Calculated properties

## dried a-SiO2 with strained, exposed Si atoms and 1.4 free OH groups per nm², C atom (in C8H11O2Si; bonded to 3 H and O; one of 2 alike) of reacted SiPh(OMe)3 (split into C8H11O2Si (on O) and CH3O (on Si)), θ = 0.69 nm⁻²
r²SCAN ΔSCF on r²SCAN+rVV10 geometries results
remark: not checked against measurements; one small patch, and a learned potential made the glass; the surface is metastable, as it has a lower form; other products may be lower
core-level C 1s binding-energy shift (relative to C bonded to 3 H and O in gaseous SiPh(OMe)3): -0.86 eV
initial-state part of the C 1s shift (relative to C bonded to 3 H and O in gaseous SiPh(OMe)3): -0.31 eV
final-state (screening) part of the C 1s shift (relative to C bonded to 3 H and O in gaseous SiPh(OMe)3): -0.55 eV